First-principles data

one Sr interstitial in porous carbon-doped oxide (SiCOH) with a methyl-to-Si ratio of 2/3, charge +2 e, most stable site in each amorphous cell, cell-averaged
functional: r2SCAN
remark: this method missed its lab check; the glass is a bond-switching model
distance between Sr and the closest atom: 2.55 Å